DFT results

copper (Cu) [Fm3̄m, No. 225], under uniaxial tension along [110], all other stress components relaxed by GGA-PBEsol → tensile stress (true) at 10% extension 5.06 GPa
splitting of adsorbed O₂ into 2 adsorbed oxygen atoms on the iridium (111) surface bearing 1.9 acetylacetonate groups per square nanometer, 1.61 nm² cell, acac: acetylacetonate by harmonic transition-state theory on optB88-vdW//rev-vdW-DF2 (remark: the same calculation in rev-vdW-DF2 missed its lab check on clean surfaces' barriers; an adsorbed state may be short-lived; the barrier may be too high, as the path starts above the reactants' lowest state) → log10(k_f/s⁻¹) at 200 °C 10.2, log10(k_f/s⁻¹) at 300 °C 10.7, log10(k_f/s⁻¹) at 400 °C 11.1
reaction CH₃NH(a) → CH₃N(a) + H(a) on δ-Ni₂Si(100), Ni termination, b < a < c axis convention by optB88-vdW//rev-vdW-DF2 (remark: not checked against measurements) → ΔE of reaction with adsorbates at infinite separation 0.52 eV
anion dissociation (SiH₂ClBr⁻ → SiH₂Cl + Br⁻, gas phase) by ωB97M-V//ωB97X-D3(BJ) (remark: not checked against measurements) → E_diss at 0 K 1.20 eV
gaseous TaOF2, name: difluorooxotantalum by ωB97X-D3(BJ) → mode 1 harmonic frequency (6 modes sorted low to high) 21 cm-1, mode 2 harmonic frequency (6 modes sorted low to high) 164 cm-1, mode 3 harmonic frequency (6 modes sorted low to high) 253 cm-1, mode 4 harmonic frequency (6 modes sorted low to high) 664 cm-1, mode 5 harmonic frequency (6 modes sorted low to high) 675 cm-1, mode 6 harmonic frequency (6 modes sorted low to high) 1038 cm-1
TiN(111) covered by a complete O layer continuing the N sublattice, with H on one third of the O atoms, reaction O-H* + Hf(NMe2)4 → O-Hf(NMe2)3* + HNMe2 (with further changes of bonds; Hf(NMe2)4 = tetrakis(dimethylamido)hafnium), at a gas pressure of 10 Pa, in a 0.93 nm² simulation cell by transition-state theory on optB88-vdW//r2SCAN+rVV10 (remark: r2SCAN+rVV10 missed its lab check on sticking probabilities; a lower, reacted state exists; an upper limit; no saddle was found; other bonds change too) → log₁₀ of the net reaction rate per surface site (s⁻¹) at 150 °C, side reactions ignored 4.1, log₁₀ of the net reaction rate per surface site (s⁻¹) at 250 °C, side reactions ignored 4.1, log₁₀ of the net reaction rate per surface site (s⁻¹) at 350 °C, side reactions ignored 4.0, log₁₀ of the net reaction rate per surface site (s⁻¹) at 450 °C, side reactions ignored 4.0
gaseous GeCl(NMe2)2, name: chlorobis(dimethylamido)germanium by PBE0-D3(BJ)//ωB97X-D3(BJ) (remark: not checked against measurements) → vertical ionization energy 7.56 eV, adiabatic ionization energy 6.47 eV, vertical EA 1.50 eV, adiabatic electron affinity (AEA) 2.31 eV, anion VDE 2.66 eV
Si-terminated A15 Mo3Si(110) with a flat, clean surface, (1×1) slab by r2SCAN + Boltzmann transport (remark: this method missed its lab check on pure metals) → fraction of drift momentum lost in surface scattering, 1 - p (0 if specular) 0.302, surface-scattering contribution to the resistivity–thickness product per surface, thick-film limit, averaged over current directions 5.17 μΩ cm nm, one surface's contribution to (ρ − ρ_0)d in a thick film with current along [001] 2.40 μΩ cm nm, one surface's contribution to (ρ − ρ_0)d in a thick film with current along [11̄0] 7.95 μΩ cm nm, diffuse scattering fraction 1 - p before relaxation (0 for specular scattering) 0.376, excess resistivity × film thickness per surface, thick-film limit, assuming completely diffuse surface scattering 17.12 μΩ cm nm
pristine Ru(0001), inhibitor layer of 1-octanethiol (bound by OctSH → C8H17S* + ½ H2), slab cell with a surface area of 1.57 nm² by rev-vdW-DF2//r2SCAN+rVV10 (remark: r2SCAN+rVV10 missed its lab check on layers' densities and losses) → reaction energy per added molecule from 3.8 to 4.4 per nm² -2.63 eV, reaction energy per added molecule from 4.4 to 5.1 per nm² -1.98 eV, reaction energy per added molecule from 5.1 to 5.7 per nm² -2.26 eV, reaction energy per added molecule from 5.7 to 6.3 per nm² 0.97 eV
La₂InSi₂ [Pbam, No. 55], r2SCAN-relaxed structure, c < a < b by LAK → resistivity–mean free path product for transport along a, constant-λ approximation 65.4 ×10⁻¹⁶ Ω m², ρλ along the b axis at constant λ 46.7 ×10⁻¹⁶ Ω m², ρ₀λ product along c (constant mean free path approximation) 18.0 ×10⁻¹⁶ Ω m², ρ×λ figure of merit (constant mean free path, from the isotropic average of the conductivity tensor) 32.5 ×10⁻¹⁶ Ω m²
reaction Mo(PF₃)₆(g) + 2 SiH₂I₂(g) → MoSi₂(s) + 6 PF₃(g) + 4 HI(g) by optB88-vdW//rev-vdW-DF2 (remark: this method missed its lab check, putting depositions too far uphill) → reaction energy (electronic) 4.51 eV, Δ_rG at 200 °C, p_i = 1 bar for every gas -1.07 eV, Δ_rG at 300 °C, p_i = 1 bar for every gas -2.11 eV, Δ_rG at 400 °C, p_i = 1 bar for every gas -3.13 eV
hydroxyl-covered wurtzite ZnO(0001) (bridging OH coverage 5.6 nm⁻²), inhibitor layer of butanethiol (bound by BuSH + OH* → C4H9S* + H2O), slab cell with a surface area of 1.44 nm² by optB88-vdW//r2SCAN+rVV10 (remark: r2SCAN+rVV10 missed its lab check on layers' densities and losses) → reaction energy per added molecule from 4.2 to 4.9 per nm² -1.21 eV, reaction energy per added molecule from 4.9 to 5.5 per nm² -1.02 eV